Crystal  Symmetry  System  Functional  Result
ordered In0.5Ga0.5As0.25Sb0.5P0.25  Pm  -  DFT (r2SCAN)  highest Γ-point phonon frequency of the simulation cell 309.4 1/cm; excess enthalpy over a mechanical mixture of Pm In2Ga2AsSb3 and Pm In2Ga2AsP3 36.31 meV atom⁻¹
ordered MgS0.5Te0.5  P3m1  biaxial ε∥ = +0.75%, (0001) plane  DFT (PBEsol)  calculated Eg^dir 1.488 eV
Ba2SrInO  P4/mmm  -  MS-PBEl  volume per atom 32.4 Å3/atom
MgCdSTe  P3m1  +1% uniaxial strain along [0001], other dimensions held  DFT (PBEsol)  strain energy Es 0.631 meV atom⁻¹; applied uniaxial stress (σ > 0 for tension) 0.764 GPa